First-principles data

## Fdd2 Ag2O3(110) on Fm-3m GeTe(111)
r²SCAN+rVV10 with HSE06 band edges results
valence band step from the substrate to the film: -1.88 eV
conduction band step from the substrate to the film: -0.46 eV